r2SCAN shifted to the HSE06 gap gives Ce3MnAlS7 (P63) an energy at which direct absorption first reaches 1 per micrometre of 3.11 eV, a calculated absorption onset relative to the band gap of 0.07 eV, an energy at which direct absorption first reaches 10 per micrometre of 3.90 eV, a 589 nm absorption coefficient due to k-conserving transitions of 0.00 per μm and a theoretical maximum power conversion efficiency of a 0.5 μm thick solar cell from direct absorption of 2.5 %. r2SCAN+U gives HfCrF₆ (I4/mmm, tetragonal) a distance between the nearest hafnium and fluorine atoms of 1.98 Å and a distance between the nearest chromium and fluorine atoms of 2.01 Å. r2SCAN gives YNi2Ge3 (I4/mmm) an interband ε_2 at 0.5 eV of 69, an interband ε_2 at 0.75 eV of 41, an interband ε_2 at 1 eV of 29, an interband ε_2 at 1.25 eV of 22, an interband ε_2 at 1.5 eV of 20 and an interband ε_2 at 2 eV of 14. r2SCAN gives Ag3ClF3 (P-1) a distance between the nearest silver and fluorine atoms of 2.10 Å and a distance between the nearest silver and chlorine atoms of 2.50 Å.